Simulation summary

trigonal ordered AlP$_{0.5}$As$_{0.25}$Sb$_{0.25}$ (P3m1), (11$\bar{2}$0) slab, 8.0 Å film by MACE-MPA-0 (machine-learned potential) => specific surface energy 0.54 J/m^2
monoclinic Ga$_{2}$AlZn$_{3}$Hf (C2/m) by PBEsol => formation enthalpy -0.18 eV per atom